First-principles data

## cubic AlPt$_{2}$Mg$_{3}$ (Fd$\bar{3}$m), Va$_{Al}$[0], 24-atom supercell, elemental reference states
DFT-PBEsol results
remark: doubtful
formation energy E$_{f}$: 2.54 eV

## Sn2GeSi3N8 (C2), neutral Ge-on-Sn antisite, 28-atom cell, from the pure elements
SevenNet-0 (machine-learned potential) results
formation energy E$_{f}$: -0.69 eV